Relaxed structures from a DFT study of perovskite KNbO3; (110) film at -2% biaxial strain

They can include metastable forms, forms that only their symmetry keeps from distorting, and reference structures, such as a clean host or a free molecule. Many lattices were held, and may come from another functional. Learned potentials proposed many of the starting structures, and made any amorphous part.

A crystal, started in the perovskite structure (KNbO3), loosely relaxed in PBEsol while clamped as a (110) film:
{"group": "Pm", "cell": {"a": 3.98, "b": 3.925, "c": 8.029, "beta": 92.06}, "sites": [["K", "1a", 0.9909, 0, 0.4965], ["K", "1a", 0.9961, 0, 0.996], ["Nb", "1b", 0.4783, 0.5, 0.7393], ["Nb", "1b", 0.5095, 0.5, 0.2397], ["O", "1a", 0.4802, 0, 0.2575], ["O", "1a", 0.5022, 0, 0.7578], ["O", "1b", 0.4901, 0.5, 0.5059], ["O", "1b", 0.4906, 0.5, 0.0059], ["O", "1b", 0.9869, 0.5, 0.2563], ["O", "1b", 0.998, 0.5, 0.7541]]}

A crystal, started in the perovskite structure (KNbO3), relaxed in PBEsol while clamped as a (110) film:
{"group": "Amm2", "cell": {"a": 3.925, "b": 5.55, "c": 5.766}, "sites": [["K", "2a", 0, 0, 0.9959], ["Nb", "2b", 0.5, 0, 0.4839], ["O", "2a", 0, 0, 0.5178], ["O", "4e", 0.5, 0.2498, 0.2629]]}

A crystal, started in the perovskite structure (KNbO3), relaxed in r2SCAN+rVV10 while clamped as a (110) film:
{"group": "Amm2", "cell": {"a": 3.927, "b": 5.553, "c": 5.768}, "sites": [["K", "2a", 0, 0, 0.9964], ["Nb", "2b", 0.5, 0, 0.4833], ["O", "2a", 0, 0, 0.5175], ["O", "4e", 0.5, 0.2496, 0.2631]]}

A crystal, started in the perovskite structure (KNbO3), relaxed in LDA while clamped as a (110) film:
{"group": "Amm2", "cell": {"a": 3.885, "b": 5.494, "c": 5.708}, "sites": [["K", "2a", 0, 0, 0.9964], ["Nb", "2b", 0.5, 0, 0.487], ["O", "2a", 0, 0, 0.5182], ["O", "4e", 0.5, 0.2492, 0.7609]]}
